Simulation summary

formula	symmetry	functional	result
VTi4S8	#166	DFT-r2SCAN	3d-projected local density of states at the Fermi level per eV per titanium atom 0.94; 3d-projected local density of states at the Fermi level per eV per vanadium atom 0.12; 3p-projected local density of states at the Fermi level per eV per sulfur atom 0.069
Ni3TcCe2Si4	#115	DFT-r2SCAN	5d-projected local density of states at the Fermi level per eV per cerium atom 0.38; 4f-projected local density of states at the Fermi level per eV per cerium atom 1.12; 4d-projected local density of states at the Fermi level per eV per technetium atom 0.50; 3d-projected local density of states at the Fermi level per eV per nickel atom 0.20; 3p-projected local density of states at the Fermi level per eV per silicon atom 0.15
Ca2LaSc	P4mm	DFT-r2SCAN	3d-projected local density of states at the Fermi level per eV per calcium atom 0.50; 5d-projected local density of states at the Fermi level per eV per lanthanum atom 0.95; 4f-projected local density of states at the Fermi level per eV per lanthanum atom 0.067; 3d-projected local density of states at the Fermi level per eV per scandium atom 0.65
WTaK2O6	#225	r2SCAN+U	5d-projected local density of states at the Fermi level per eV per tantalum atom 0.34; 5d-projected local density of states at the Fermi level per eV per tungsten atom 0.71; 2p-projected local density of states at the Fermi level per eV per oxygen atom 0.043